| Crystal | Space group | System | Functional | Surface energy γ [J/m^2] |
|---|---|---|---|---|
| SiPN₃ | Pmn2₁ | (101) face | r2SCAN+rVV10 | 1.7 |